Calculated properties

H abstraction from CH3CH(CH3)OH* forming CH3CH(CH3)O* and H* on Ru(0001) functionalized with 2.5 acac per nm², 1.59 nm² cell, acac: acetylacetonate | r²SCAN+rVV10//rev-vdW-DF2 (remark: the same calculation in rev-vdW-DF2 missed its lab check on clean surfaces' barriers; the barrier may be too high, as the path starts above the reactants' lowest state) | ETS − EIS, with the adsorbed reactant as initial state: 0.80 eV
clean W(100), one impact of a neutral 25 eV He atom, projectile launched perpendicular to the surface, aimed to miss one top-layer tungsten atom by 1.86 Å and another by 1.99 Å, 0 K target, depths taken from the highest host atom, negative above it | r²SCAN molecular dynamics (remark: one trajectory, not a mean) | depth of the projectile at t = 456.3 fs: 5.85 angstrom
alpha-cristobalite SiO2 (101) surface carrying 4.9 × 10¹⁴ single silanols/cm², band of the antisymmetric Hf-N stretch of N bonded to two C and Hf (mixed with the rock of CH3 bonded to N; bend of OH bonded to Hf and Si; one mode per cell) at the reacting site after the step B-O-H* + Hf(NMe2)4 → B-O-Hf(NMe2)3* + HNMe2 (earlier: BCl3 binds at O-H and loses Cl as HCl, then H2O replaces the grafted group's Cl with OH, releasing HCl (twice)), 1.6 nm² supercell | r²SCAN+rVV10 (remark: not checked against measurements; the product may have lower forms) | IIR per cell (E ⊥ surface): 3.7 km/mol
β-Si3N4(0001) substrate with 6.0 OH sites/nm² and 6.0 NH sites/nm², ordered monolayer of the aminosilane C15H36N2Si (O-H* + R-SiMe2(NMe2) → O-SiMe2R* + HNMe2, R = 11-aminoundecyl), grafting density 2 molecules/nm², 1 per simulation cell | r²SCAN+rVV10 on rev-vdW-DF2 geometries (remark: this kind of calculation missed its lab check; such changes were mostly too negative) | ΔWF upon coating (vacuum-level offset, band bending not included): -0.60 eV
H diffusing outward at the Rh(100) surface, 10.4 H/nm² adlayer (6 per cell), initial state: weakest-bound atom at its most stable site up to 2.15 Å deep, final state: at its most stable surface site, others adsorbed throughout | r²SCAN+rVV10 on rescaled rev-vdW-DF2 geometries (remark: not checked against measurements; the saddle leads to a state with another adatom moved; not the effective barrier, as the route passes a lower minimum that would trap the atom) | saddle-point energy relative to the initial site, ZPE not included: 0.20 eV
baddeleyite-type HfO2, Sn-H pair (Sn(Hf)–H(i)), M_tot = 0 μ_B at q = -1, M_tot = 1 μ_B at q = -2, metastable state at q = -1 | HISS (remark: one charge is never the lowest (negative U); the pair isn't bound at some charges; the host also self-traps holes; such values missed their lab check) | photon energy of vertical emission on hole capture at charge -2, if radiative: 4.07 eV
monoclinic ZrO2 in P21/c, substitutional Zn impurity at the Zr site (Zn(Zr)), M_tot = 0 μ_B at q = 0, M_tot = 1 μ_B at q = -1 | r²SCAN (remark: one charge is never the lowest (negative U); one vibration describes it poorly; such values missed their lab check) | ħΩ (charge 0, 0/-1 configuration coordinate): 72 meV | ħΩ (charge -1, 0/-1 configuration coordinate): 22 meV
O vacancy capturing one H in amorphous Ga-Sn-O (Ga:Sn = 1:1), site mean | HISS (remark: a learned potential made the glass; not checked against measurements) | insertion energy per H into the vacancy from H2 gas, empty charge state 0, filled charge state +1, EF = CBM (negative means favourable): 0.04 eV | insertion energy per H into the vacancy from H2 gas, empty charge state +2, filled charge state +1, EF = CBM (negative means favourable): -0.93 eV
zinc-blende GaAs in F-43m, Be on Ga's site next to Se on As's site, in its lowest form at each charge | HSE06 | defect relaxation volume for q = 0: -10.8 Å3 | strain derivative of the formation energy in charge state 0 under tensile biaxial strain in the (001) plane: 56 meV/% | strain sensitivity of the defect formation energy under [110] uniaxial tensile stress, signed minimum over orientations (q = 0): 27 meV/% | highest slope of formation energy vs. tensile strain among defect orientations, uniaxial stress along [110], charge 0: 28 meV/%
the reaction N2H4* → 2 NH2* on Ir(111) precovered with 1.9 hfac per nm², 1.61 nm² cell, hfac: hexafluoroacetylacetonate | optB88-vdW//rev-vdW-DF2 (remark: not checked against measurements; the layer rearranges into a higher form than its reference, and a lower one may exist) | energy of reaction with all species adsorbed separately: -0.65 eV
4H-SiC, As-Cl pair (As(Si)–Cl(C)), 4H polytype, charge +1, Cs symmetry, atom: the defect's Cl, with 3 Si and 1 As as neighbours | r²SCAN | on-site IFC along the stiffest principal axis (rest of the lattice fixed): 12.2 eV/Å² | self-force constant along the middle principal axis with the rest of the lattice frozen: 11.3 eV/Å² | minimum principal value of the onsite force-constant tensor Φii (all other atoms clamped): 8.17 eV/Å²
amorphous Ga-Zn oxide (Ga:Zn = 1:2), O atom (bonded to 1 Ga and 2 Zn; 3.71 Å from the defect) at interstitial H (charge -1; as a hydroxyl; nearest metals Ga at 2.5 Å, Zn at 2.6 Å, Ga at 2.7 Å, Zn at 2.7 Å and Zn at 2.7 Å) | LAK on r²SCAN geometries (remark: such values missed their lab check; a learned potential made the glass; metals trap two of the electrons, and in HSE06 such forms are almost never as stable as charge +1) | ¹⁷O quadrupolar coupling constant C_Q: -5.27 MHz